GLLB-SC run on SeO2Cl2 (space group Fdd2) (remark: doubtful) finished: harmonic mean of the directional hole effective masses = 4.059 m0
PBEsol run on ordered CuIn0.5Al0.5O2 (space group P2/m), pressure: 3 GPa finished: harmonic mean of the directional hole effective masses = 1.104 m0
TASK run on C6H12O6Re2S2 (space group P-1), at 4 GPa finished: harmonic mean of the directional hole effective masses = 3.502 m0
PBEsol run on WSc6O12 (space group R-3) finished: harmonic mean of the directional hole effective masses = 1.090 m0
r²SCAN+D3(BJ) run on C5H6N2O5 (space group P-1), (001) plane strained biaxially by -2.4% finished: harmonic mean of the directional hole effective masses = 2.301 m0, E(ε) − E(0) = 1.077 meV per atom, mean in-plane stress σ∥ (positive = tensile) = -0.791 GPa
r2SCAN run on Ta2Sr3O8 (space group R-3m), -2% axial strain in the [1-100] direction (remark: doubtful: the cells may differ in a second way, such as a distortion that only some of them made, so their differences needn't come from the stated change) finished: harmonic mean of the directional hole effective masses = 2.268 m0, E(ε) − E(0) = 1.652 meV per atom, stress along the uniaxial loading direction (positive for tension) = -1.517 GPa
PBEsol run on ordered In0.8Al0.2P0.6Sb0.4 (space group Imm2), pressure: 4 GPa (remark: doubtful: the gap is so narrow that the bands may be inverted) finished: harmonic mean of the directional hole effective masses = 0.096 m0
rVV10 run on CH8N4O4Te (space group P-1), (100) plane strained biaxially by -1% (remark: doubtful: the cell isn't fully relaxed) finished: harmonic mean of the directional hole effective masses = 2.761 m0, E(ε) − E(0) = 0.108 meV per atom, mean in-plane stress σ∥ (positive = tensile) = -0.191 GPa